First-principles data

r²SCAN gives Au4GaGe (space group P2/m) an electric field gradient (EFG) Vzz at gallium nuclei of -9.05 ×10²¹ V/m², an electric field gradient asymmetry η at the gallium nucleus of 0.40, a magnitude of the Ga quadrupole coupling constant of 37.4 MHz, a highest zero-field quadrupole resonance frequency of the Ga nuclei of 19.2 MHz, an electric field gradient (EFG) Vzz at germanium nuclei of -9.89 ×10²¹ V/m² and an electric field gradient asymmetry η at the germanium nucleus of 0.41. r2SCAN+rVV10 predicts that I2La2MgN2 (space group I4/mmm) has a 5d-projected electron count per La site in the occupied bands of 1.5, an occupied La 5d band center relative to the valence band maximum of -2.93 eV, a 4f-projected electron count per La site in the occupied bands of 0.2, an occupied La 4f band center relative to the valence band maximum of -1.93 eV, a 2p-projected electron count per N site in the occupied bands of 4.3 and an occupied N 2p band center relative to the valence band maximum of -1.95 eV. r²SCAN predicts that CsCl-type CdGd has an imaginary part of the interband dielectric function at 3 eV of 10 and an imaginary part of the interband dielectric function at 5 eV of 5.4. r²SCAN predicts that Cu4Ge4Ho3 (space group Immm) has a wavelength of the dip in reflectivity of 530 nm and a reflectance R(λ_dip) of 43 %. r²SCAN predicts that Al2MgY (space group P4/mmm) has an average Y Bader charge of 1.27 e, an average Mg Bader charge of 1.40 e and an average Al Bader charge of -1.34 e. HSE gives As2CsKMg2 (space group P4mm) a theoretical band gap of 1.81 eV. r²SCAN gives CoCr (space group P4/mmm) a calculated density of 7.76 g/cm3. r²SCAN predicts that AgAlZr6 (space group I4/mmm) has a mean atomic volume of 21.8 Å^3/atom. r²SCAN gives HfNbRu2 (space group P4/mmm) a maximum ρλ over the transport axes of 10.1 ×10⁻¹⁶ Ω m² and a transport spin polarization of 6 %. r²SCAN gives Dy2NiSn6 (space group Cmmm) an unscreened Drude ħω_p of 4.50 eV, a minimum Drude plasma frequency over polarization directions of 2.55 eV, a ħω of the lowest plasmon of 14.21 eV, a negative of the ratio of the real to the imaginary part of the permittivity at 633 nm of 0.17, a solar absorptance of an opaque sample of 39 % and a visible light transmittance of a 10 nm film of 21 %. r²SCAN gives Hf5Ru6Zr (space group Cmmm) a σ_abs/V for a small spherical nanoparticle in water at λ = 400–700 nm of 11 μm²/μm³ and a σ_abs/V for a small spherical nanoparticle in water at λ = 700–1350 nm of 4.7 μm²/μm³. r²SCAN predicts that IrMnSiTi (space group F-43m) has a mean atomic volume of 12.7 Å^3/atom. r2SCAN+rVV10 predicts that UOBr2 (space group Cm) has a 6d-projected electron count per U site in the occupied bands of 1.6, an occupied U 6d band center relative to the valence band maximum of -4.44 eV, a 5f-projected electron count per U site in the occupied bands of 2.8, an occupied U 5f band center relative to the valence band maximum of -1.05 eV, a 2p-projected electron count per O site in the occupied bands of 4.6 and an occupied O 2p band center relative to the valence band maximum of -4.34 eV. r²SCAN predicts that TiMn2Pt9 (space group P4/mmm) has an average Bader volume per Ti atom of 8.6 Å3, an average Bader volume per Mn atom of 9.7 Å3 and an average Bader volume per Pt atom of 16.9 Å3. r2SCAN+U+rVV10 shifted to the HSE06 gap gives Cl8K3Na3V (space group R-3m) an ordinary refractive index at 589 nm of 1.60 and a refractive index for 589 nm light polarised parallel to the c-axis of 1.61. r2SCAN+rVV10 predicts that Na3Sc2SmTe6 (space group C2/m) has a conduction-band effective mass of 0.60 m0. r²SCAN predicts that MgRu3V2 (space group P4/mmm) has a K0 of 196 GPa. r2SCAN+rVV10 predicts that Ac2NpRb3Se6 (space group C2/m) has a net spin moment of 0.33 μB per atom. r²SCAN predicts that RhPt5Zn4 (space group P4/mmm) has a 4d-projected electron count per Rh site in the occupied bands of 8.2, a rhodium 4d band centre (filled states only, Fermi level at zero) of -2.73 eV, a 5d-projected electron count per Pt site in the occupied bands of 9.2, a platinum 5d band centre (filled states only, Fermi level at zero) of -3.42 eV, a 3d-projected electron count per Zn site in the occupied bands of 10 and a zinc 3d band centre (filled states only, Fermi level at zero) of -7.40 eV. r2SCAN+U gives CrO4Sc (space group Fddd) a mean atomic volume of 11.6 Å^3/atom. r2SCAN+U gives CaCoO6Te (space group Cc) a hole effective mass along a direction 2° from [10−1] of 4.7 m0, an effective hole mass along a direction tilted 28° from the normal to the b–c plane of 5.7 m0 and a hole effective mass along the b axis of 8.2 m0. r2SCAN shifted to the HSE06 gap gives Ge2Na4PbS6 (space group C2) a static refractive index n(0) of 2.30, an ion-clamped dielectric constant of 5.29, a n at 589 nm of 2.44, a long-wavelength birefringence of 0.074, a birefringence at a wavelength of 589 nm of 0.062 and an Abbe number of 11. r²SCAN gives Al3RhSn2Y3 (space group P-62m) a 5s-projected electron count per Sn site in the occupied bands of 1.2, a tin 5s band centre (filled states only, Fermi level at zero) of -8.19 eV, a 5p-projected electron count per Sn site in the occupied bands of 3.0 and a tin 5p band centre (filled states only, Fermi level at zero) of -2.90 eV. r²SCAN gives Ga3Zn3Zr2 (space group Pmmm) a 4d-projected electron count per Zr site in the occupied bands of 3.7, a zirconium 4d band centre (filled states only, Fermi level at zero) of -2.22 eV, a 3d-projected electron count per Zn site in the occupied bands of 9.9, a zinc 3d band centre (filled states only, Fermi level at zero) of -7.53 eV, a 4s-projected electron count per Ga site in the occupied bands of 1.2 and a gallium 4s band centre (filled states only, Fermi level at zero) of -6.76 eV.